3C-SiC (space group F4̄3m), Nb dopant on a Si site, q = +1, defect density 1×10²⁰ cm⁻³, without phonon-carrier scattering by PBEsol (partly with r2SCAN force constants) + T-matrix and Boltzmann transport (remark: the same calculation in r2SCAN missed its lab check on dopants that give free carriers; from a small supercell, whose images affect the defect strongly) → ⟨τ_ph-def⁻¹⟩ at 2 THz (mass difference only) 0.49 ns⁻¹, ⟨τ_ph-def⁻¹⟩ at 3 THz (mass difference only) 3.6 ns⁻¹, ⟨τ_ph-def⁻¹⟩ at 4 THz (mass difference only) 22 ns⁻¹, ⟨τ_ph-def⁻¹⟩ at 6 THz (mass difference only) 280 ns⁻¹, ⟨τ_ph-def⁻¹⟩ at 8 THz (mass difference only) 84 ns⁻¹, ⟨τ_ph-def⁻¹⟩ at 12 THz (mass difference only) 57 ns⁻¹
zinc-blende GeSi, Sb dopant on a Si site, ordered host, 1×10²⁰ defects per cm³ in charge state +1, excluding free-carrier scattering by r2SCAN + T-matrix and Boltzmann transport (remark: this method missed its lab check on dopants that give free carriers; the real, disordered material conducts heat much less well) → ⟨τ_ph-def⁻¹⟩ at 0.5 THz (mass difference only) 0.017 ns⁻¹, ⟨τ_ph-def⁻¹⟩ at 1 THz (mass difference only) 0.33 ns⁻¹, ⟨τ_ph-def⁻¹⟩ at 1.5 THz (mass difference only) 2.5 ns⁻¹, ⟨τ_ph-def⁻¹⟩ at 2 THz (mass difference only) 20 ns⁻¹, ⟨τ_ph-def⁻¹⟩ at 3 THz (mass difference only) 52 ns⁻¹, ⟨τ_ph-def⁻¹⟩ at 4 THz (mass difference only) 26 ns⁻¹
m-ZrO₂, C dopant on a Zr site, uncharged, C shifted off its lattice site, akin to an interstitial next to a vacancy, 1E20 defects per cm³ by HSE06 (partly with r2SCAN force constants) + T-matrix and Boltzmann transport (remark: the same calculation in r2SCAN missed its lab check; the host's anharmonic force constants fit less well than usual) → ⟨τ_ph-def⁻¹⟩ at 1.5 THz (mass difference only) 0.32 ns⁻¹, ⟨τ_ph-def⁻¹⟩ at 2 THz (mass difference only) 0.97 ns⁻¹, ⟨τ_ph-def⁻¹⟩ at 3 THz (mass difference only) 5.0 ns⁻¹, ⟨τ_ph-def⁻¹⟩ at 4 THz (mass difference only) 16 ns⁻¹, ⟨τ_ph-def⁻¹⟩ at 6 THz (mass difference only) 64 ns⁻¹, ⟨τ_ph-def⁻¹⟩ at 8 THz (mass difference only) 63 ns⁻¹
monoclinic HfO₂ (space group P2₁/c), Fe dopant on a Hf site, charge state -1, 5 unpaired electrons, free-carrier scattering neglected, defect concentration 1 × 10²⁰ cm⁻³ by PBEsol (partly with r2SCAN force constants) + T-matrix and Boltzmann transport (remark: the same calculation in r2SCAN missed its lab check on dopants that give free carriers; leaves out scattering by the defect's spin or reorientation; the host's anharmonic force constants fit less well than usual) → ⟨τ_ph-def⁻¹⟩ at 1.5 THz (mass difference only) 0.53 ns⁻¹, ⟨τ_ph-def⁻¹⟩ at 2 THz (mass difference only) 1.7 ns⁻¹, ⟨τ_ph-def⁻¹⟩ at 3 THz (mass difference only) 9.7 ns⁻¹, ⟨τ_ph-def⁻¹⟩ at 4 THz (mass difference only) 34 ns⁻¹, ⟨τ_ph-def⁻¹⟩ at 6 THz (mass difference only) 48 ns⁻¹, ⟨τ_ph-def⁻¹⟩ at 8 THz (mass difference only) 36 ns⁻¹
ZnInGaO₄ (space group R3m), Na dopant on a Ga site, ordered host, 1×10²⁰ defects per cm³ in charge state -2, excluding free-carrier scattering by PBEsol (partly with r2SCAN force constants) + T-matrix and Boltzmann transport (remark: the same calculation in r2SCAN missed its lab check on dopants that give free carriers; the real, disordered material conducts heat much less well) → ⟨τ_ph-def⁻¹⟩ at 0.5 THz (mass difference only) 0.0027 ns⁻¹, ⟨τ_ph-def⁻¹⟩ at 1 THz (mass difference only) 0.041 ns⁻¹, ⟨τ_ph-def⁻¹⟩ at 1.5 THz (mass difference only) 0.21 ns⁻¹, ⟨τ_ph-def⁻¹⟩ at 2 THz (mass difference only) 0.57 ns⁻¹, ⟨τ_ph-def⁻¹⟩ at 3 THz (mass difference only) 1.2 ns⁻¹, ⟨τ_ph-def⁻¹⟩ at 4 THz (mass difference only) 4.6 ns⁻¹
alpha-Ga2O3 (space group R-3c), N on O's site, charge -1, no free-carrier scattering, 1e20 defects/cm³ by PBEsol (partly with r2SCAN force constants) + T-matrix and Boltzmann transport (remark: the same calculation in r2SCAN missed its lab check on dopants that give free carriers) → ⟨τ_ph-def⁻¹⟩ at 1.5 THz (mass difference only) 0.00020 ns⁻¹, ⟨τ_ph-def⁻¹⟩ at 2 THz (mass difference only) 0.00059 ns⁻¹, ⟨τ_ph-def⁻¹⟩ at 3 THz (mass difference only) 0.0026 ns⁻¹, ⟨τ_ph-def⁻¹⟩ at 4 THz (mass difference only) 0.0051 ns⁻¹, ⟨τ_ph-def⁻¹⟩ at 6 THz (mass difference only) 0.0042 ns⁻¹, ⟨τ_ph-def⁻¹⟩ at 8 THz (mass difference only) 0.27 ns⁻¹
wurtzite ZnO, Y dopant on a Zn site, q = +1, defect density 1×10²⁰ cm⁻³, without phonon-carrier scattering by r2SCAN + T-matrix and Boltzmann transport (remark: this method missed its lab check on dopants that give free carriers) → ⟨τ_ph-def⁻¹⟩ at 1.5 THz (mass difference only) 0.15 ns⁻¹, ⟨τ_ph-def⁻¹⟩ at 2 THz (mass difference only) 0.65 ns⁻¹, ⟨τ_ph-def⁻¹⟩ at 3 THz (mass difference only) 7.3 ns⁻¹, ⟨τ_ph-def⁻¹⟩ at 4 THz (mass difference only) 6.5 ns⁻¹
cubic InAs (space group F4̄3m), Zn dopant on an In site, q = -1, defect density 1×10²⁰ cm⁻³, without phonon-carrier scattering by PBEsol (partly with r2SCAN force constants) + T-matrix and Boltzmann transport (remark: the same calculation in r2SCAN missed its lab check on dopants that give free carriers; the change in the bonds probably reaches beyond the atoms calculated; the host's gap nearly or wholly closes in this functional) → ⟨τ_ph-def⁻¹⟩ at 0.5 THz (mass difference only) 0.014 ns⁻¹, ⟨τ_ph-def⁻¹⟩ at 1 THz (mass difference only) 0.39 ns⁻¹, ⟨τ_ph-def⁻¹⟩ at 1.5 THz (mass difference only) 7.8 ns⁻¹, ⟨τ_ph-def⁻¹⟩ at 2 THz (mass difference only) 15 ns⁻¹